With r2SCAN, we obtain for Al2Au2Ba [C2/c, No. 15] a plasma frequency ω_p of 3.16 eV, a root-mean-square Fermi velocity of 5.06 ×10⁵ m/s, a λ × ρ_0 of 27.7 ×10⁻¹⁶ Ω m², a lowest free-carrier plasma energy of 2.76 eV, a maximum plasma frequency of 3.65 eV and a figure of merit ρλ along the optimal transport axis of 22.1 ×10⁻¹⁶ Ω m². With r2SCAN, we obtain for CoNiPt4 [P4/mmm] a plasma frequency ω_p of 6.99 eV, a root-mean-square Fermi velocity of 5.63 ×10⁵ m/s, a λ × ρ_0 of 6.86 ×10⁻¹⁶ Ω m², a lowest free-carrier plasma energy of 5.79 eV, a maximum plasma frequency of 7.52 eV and a figure of merit ρλ along the optimal transport axis of 5.83 ×10⁻¹⁶ Ω m². Calculations on Ir3Sc2Si4 [Cmce, No. 64] with r2SCAN yield a plasma frequency ω_p of 3.35 eV, a root-mean-square Fermi velocity of 4.23 ×10⁵ m/s, a λ × ρ_0 of 21.2 ×10⁻¹⁶ Ω m², a lowest free-carrier plasma energy of 2.93 eV, a maximum plasma frequency of 3.97 eV and a figure of merit ρλ along the optimal transport axis of 17.1 ×10⁻¹⁶ Ω m². With r²SCAN+rVV10, we obtain for Bi4Ca12N3Se [Im-3m, No. 229] a plasma frequency ω_p of 2.15 eV, a root-mean-square Fermi velocity of 5.26 ×10⁵ m/s and a λ × ρ_0 of 56.8 ×10⁻¹⁶ Ω m². With r2SCAN, we obtain for Ce2N6PmSm3 [C2/m, No. 12] a plasma frequency ω_p of 2.36 eV, a root-mean-square Fermi velocity of 3.45 ×10⁵ m/s, a λ × ρ_0 of 35.4 ×10⁻¹⁶ Ω m², a lowest free-carrier plasma energy of 2.14 eV, a maximum plasma frequency of 2.47 eV and a figure of merit ρλ along the optimal transport axis of 32.2 ×10⁻¹⁶ Ω m². With r2SCAN, we obtain for NiRh4Pd [P4/mmm] a plasma frequency ω_p of 6.48 eV, a root-mean-square Fermi velocity of 3.95 ×10⁵ m/s, a λ × ρ_0 of 5.21 ×10⁻¹⁶ Ω m², a lowest free-carrier plasma energy of 5.65 eV, a maximum plasma frequency of 6.85 eV and a figure of merit ρλ along the optimal transport axis of 4.58 ×10⁻¹⁶ Ω m². With r2SCAN, we obtain for B2In5Ir6 [P-62m, No. 189] a plasma frequency ω_p of 3.47 eV, a root-mean-square Fermi velocity of 3.71 ×10⁵ m/s, a λ × ρ_0 of 17.5 ×10⁻¹⁶ Ω m², a lowest free-carrier plasma energy of 2.80 eV, a maximum plasma frequency of 4.53 eV and a figure of merit ρλ along the optimal transport axis of 10.1 ×10⁻¹⁶ Ω m². With r2SCAN, we obtain for CaP2Pd4 [P4_2/mnm, No. 136] a plasma frequency ω_p of 3.77 eV, a root-mean-square Fermi velocity of 4.09 ×10⁵ m/s, a λ × ρ_0 of 15.7 ×10⁻¹⁶ Ω m², a lowest free-carrier plasma energy of 3.52 eV, a maximum plasma frequency of 4.23 eV and a figure of merit ρλ along the optimal transport axis of 13.1 ×10⁻¹⁶ Ω m².